Simulation summary

Ni₃BrCl₇ (Cm, No. 8) was studied in HSE06, where its calculated bandgap equals 0.3 eV.
Within r2SCAN, Sc2Ga3Al (Fmmm) is found to have an interband part of Im ε(ω) at a photon energy of 0.5 eV of 19, an interband part of Im ε(ω) at a photon energy of 0.75 eV of 25, an interband part of Im ε(ω) at a photon energy of 1 eV of 31, an interband part of Im ε(ω) at a photon energy of 1.25 eV of 31, an interband part of Im ε(ω) at a photon energy of 1.5 eV of 27 and an interband part of Im ε(ω) at a photon energy of 2 eV of 21.
Within r2SCAN, CdPdPt₂O₆ (Cmmm, No. 65) is found to have a compression modulus of 213 GPa.
Within r2SCAN, TiPd₄Zn₃ (Pmma, No. 51) is found to have a plasma frequency ωp of 3.42 eV, a root mean square (RMS) electron velocity on the Fermi surface of 4.23 ×10⁵ m/s, a ρ0 × λ of 19.0 ×10⁻¹⁶ Ω m², a minimum plasma frequency of 2.56 eV, a ħω_p (max) of 3.82 eV and a resistivity scaling figure of merit ρλ for the best axis of 15.7 ×10⁻¹⁶ Ω m².
Within r2SCAN+rVV10, Pb2AsI (R-3m) is found to have a DOS at the Fermi level of 0.033 per eV per atom.
Within r2SCAN, RhAuSn4 (P4/mmm) is found to have a spectral extent of optical hyperbolicity of 0.00 eV and a mean imaginary part of the interband dielectric function from 800 to 2500 nm of 34.
Within r2SCAN+U, CaFeF₆ (P-1, No. 2) is found to have an E_f of -2.9 eV/atom.
Within r2SCAN shifted to the HSE06 gap, Na₂Ga₂SeS₂ (C2/m, No. 12) is found to have a calculated absorption edge offset above Eg of 0.09 eV, a lowest photon energy with direct absorption coefficient α_dir ≥ 10 μm⁻¹ of 3.64 eV, an α_direct at λ = 589 nm of 0.00 per μm and a photovoltaic efficiency limit of a 0.5 μm film from direct optical transitions of 8.1 %.
Y₅TiAs₆ (C2/m, No. 12) was studied in r2SCAN, where its Vzz at the Ti nucleus equals 0.34 ×10²¹ V/m², its ηQ(Ti) equals 0.18, its Ti quadrupolar coupling constant CQ (absolute value) equals 2.05 MHz and its position of the highest-frequency peak in the titanium NQR spectrum equals 0.438 MHz.
Ruddlesden-Popper Sr3Cr2O7 (I4/mmm) was studied in r2SCAN+U, where its Pugh's ratio B/G equals 1.83, its speed of longitudinal sound waves equals 6.91 km/s, its shear wave velocity equals 3.88 km/s, its average sound velocity equals 4.32 km/s, its Debye temp. equals 558 K and its minimum lattice thermal conductivity κ_min equals 1.5 W/m-K.
BaPt3Ga4 (P4/mmm) was studied in r2SCAN, where its plasma frequency ωp equals 5.20 eV, its root mean square (RMS) electron velocity on the Fermi surface equals 6.85 ×10⁵ m/s, its ρ0 × λ equals 13.1 ×10⁻¹⁶ Ω m², its minimum plasma frequency equals 3.45 eV, its ħω_p (max) equals 5.88 eV and its resistivity scaling figure of merit ρλ for the best axis equals 10.3 ×10⁻¹⁶ Ω m².
Tl₂CuCdF₆ (I4/mmm, No. 139) was studied in r2SCAN+U, where its mean Tl Bader volume equals 26.2 Å^3, its mean Cu Bader volume equals 8.8 Å^3, its mean Cd Bader volume equals 13.5 Å^3 and its mean F Bader volume equals 13.4 Å^3.
Within r2SCAN+rVV10 shifted to the HSE06 gap, Ba₁₀N₅Cl₄F (R-3m, No. 166) is found to have a RI at 589 nm (polarization ⊥ c) of 2.37 and a refractive index nc at 589 nm of 2.35.
Within r2SCAN, NdNi₂B₂C (I4/mmm, No. 139) is found to have an interband part of Im ε(ω) at a photon energy of 0.5 eV of 20, an interband part of Im ε(ω) at a photon energy of 0.75 eV of 9.7, an interband part of Im ε(ω) at a photon energy of 1 eV of 10, an interband part of Im ε(ω) at a photon energy of 1.25 eV of 12, an interband part of Im ε(ω) at a photon energy of 1.5 eV of 15 and an interband part of Im ε(ω) at a photon energy of 2 eV of 18.
NaCaGeO₃(OH) (P2₁, No. 4) was studied in r2SCAN, where its occupation n_4s per Ge atom equals 0.5, its occupied Ge 4s band center relative to the valence band maximum equals -6.21 eV, its occupation n_4p per Ge atom equals 1.0, its occupied Ge 4p band center relative to the valence band maximum equals -3.10 eV, its occupation n_2p per O atom equals 5.2 and its occupied O 2p band center relative to the valence band maximum equals -1.61 eV.
Within r2SCAN, HfTaNb2 (P4/mmm) is found to have a mean Hf Bader volume of 17.9 Å^3, a mean Ta Bader volume of 19.0 Å^3 and a mean Nb Bader volume of 19.7 Å^3.